Calculated properties

crystal & system & functional & remark & result \\
\hline
amorphous Si:H at 10 at.% H concentration (cell composition H12Si108) & reaction Si-H + CH3OH → Si-OCH3 + H2 of one molecule with one Si-H bond, at one 1.49 Å bond picked for a low product, with the attacked Si bonded to 1 H and 3 Si, and the leaving H to 1 Si, with the molecule beside it, before it reacts & r2SCAN+rVV10 & a learned potential made the glass & distance between the attacked Si and the leaving H 1.49 Å; d(Si–O) between the attacked atom and the O from the molecule 3.69 Å; separation of the migrating hydrogen from the molecule-derived oxygen 0.97 Å; internuclear distance r between the leaving and transferred H atoms 2.04 Å \\
hydrogenated silicon-rich silicon nitride (SRN, a-SiN:H, H atomic fraction 13%) represented by Si52N56H16 & reaction Si-H + HBr → Si-Br + H2 of one molecule with one Si-H bond, at one 1.48 Å bond picked for a low transition state, with the attacked Si bonded to 1 H and 3 N, and the leaving H to 1 Si, with the molecule beside it, before it reacts & r2SCAN+rVV10 & the glass is a bond-switching model & distance between the attacked Si and the leaving H 1.48 Å; d(Si–Br) between the attacked atom and the Br from the molecule 3.73 Å; separation of the migrating hydrogen from the molecule-derived bromine 1.48 Å; internuclear distance r between the leaving and transferred H atoms 2.91 Å \\